| Formula | Case | Method | Remark | Lattice thermal conductivity at 300 K (perpendicular to c) [W/(m K)] | Lattice thermal conductivity at 300 K (along c) [W/(m K)] |
|---|---|---|---|---|---|
| 4H-SiC | substitutional phosphorus impurity at the silicon site, 4H structure, k site of the Si sublattice, defect charge +1, 1e20 defects per cm³, phonon-carrier scattering excluded | HSE06 (partly with r²SCAN force constants) + T-matrix and Boltzmann transport | the same calculation in r2SCAN missed its lab check on dopants that give free carriers; the defect's scattering is probably a little low | 483 | 390 |